With HSE06, we obtain for SnGeO4 (space group Cmmm, #65) a volume of 11 Å³ per atom.